DFT results

With WC, we obtain for tetragonal LiGdAg2 (space group P4/mmm) (remark: doubtful: it includes the strain energy of another functional's geometry) an energy of mixing from GdAg and LiAg in the Pm-3m structure of 106.5 meV/atom.